Computed values

With HSE06+D3, we obtain for Na2H16SO12 [P-1] ((001) in-plane biaxial strain of +2.25%) a first-shell Na bond distance (max.) of 2.628 angstrom.